compound, space group, functional, result
cesium molybdenum fluoride CsMoF6, Immm, r2SCAN+U, theoretical minimum direct band gap 1.71 eV
yttrium hafnium phosphide YHf2P3, P-3m1, r2SCAN, cell volume per atom 19.3 Å³/atom
CsYAs2S7, C2, r2SCAN+rVV10, S 3p orbital occupancy per atom 4.6; occupied S 3p band center relative to the valence band maximum -1.75 eV
Mg-Cr-Al compound MgCr2Al10, Cmcm, r2SCAN, ⟨μ_spin(Cr)⟩ including induced moments 2.55 μB